Computed values

r²SCAN run on tetragonal FeEuO₂ (P4/mmm) finished: highest magnetic moment on any atom = 6.59 μ_B, μ_0M_s = 0.75 T, Fermi-level spin polarization magnitude = 79 %, energetic preference for ferromagnetism over the lowest-lying alternative ordering = -113 meV per magnetic atom
r²SCAN run on ZrFeCo (Imma) finished: highest magnetic moment on any atom = 2.56 μ_B, μ_0M_s = 0.75 T, Fermi-level spin polarization magnitude = 14 %
r²SCAN run on orthorhombic FeMn₂Ge₂ (Pnma) finished: highest magnetic moment on any atom = 3.40 μ_B, μ_0M_s = 1.41 T, Fermi-level spin polarization magnitude = 38 %, energetic preference for ferromagnetism over the lowest-lying alternative ordering = 33 meV per magnetic atom
r²SCAN run on tetragonal Mn₂ScP₂ (I4/mmm) finished: highest magnetic moment on any atom = 2.26 μ_B, μ_0M_s = 0.78 T, Fermi-level spin polarization magnitude = 14 %, energetic preference for ferromagnetism over the lowest-lying alternative ordering = 82 meV per magnetic atom